DFT results

| Formula | Symmetry | Case | Functional | Remark | Axial ⁹¹Zr hyperfine coupling b (A∥ = a + 2b) [MHz] |
|---|---|---|---|---|---|
| monoclinic ZrO2 | P21/c | N on O's site next to a vacancy of O, charge 0, spin 1/2, on the O site with 4 Zr at a mean 2.21 Å and the O site with 3 Zr at a mean 2.09 Å, about C1 symmetry, nucleus: Zr with 6 O at 2.08 to 2.28 Å and 1 N at 2.21 Å, 6.23 Å from the atom with the most spin | DD-PBE0 on HSE06 geometries | hardly checked against measurements for such a metal; the orbital term is left out, and may be large; the isotropic part lacks core polarization | -0.91 |
| HfZrO4 | Pc | C on O's site next to interstitial H, polar orthorhombic phase, Hf and Zr in alternate (001) planes, charge 0, spin 1/2, on the O site with 2 Hf and 1 Zr at a mean 2.11 Å, about C1 symmetry, nucleus: Zr with 6 O at 2.05 to 2.29 Å and 1 C at 2.30 Å, 2.3 Å from the atom with the most spin | r2SCAN on HSE06 geometries | this charge is never the stable one; the isotropic part lacks core polarization; in a test radical the isotropic part was over 25% off the all-electron value | -9.52 |